r²SCAN run on Mg2Sb2SeS5, freestanding sheet (remark: doubtful: it includes the strain energy of another functional's geometry) finished: ΔE_mix vs. isostructural 2D MgSbSe3 and 2D MgSbS3 = 0.639 meV per atom
GGA-PBE run on Mg2Sb2Se3S3, freestanding sheet (remark: doubtful: the cell and its end members may not have kept one structure) finished: ΔE_mix vs. isostructural 2D MgSbSe3 and 2D MgSbS3 = 0.856 meV per atom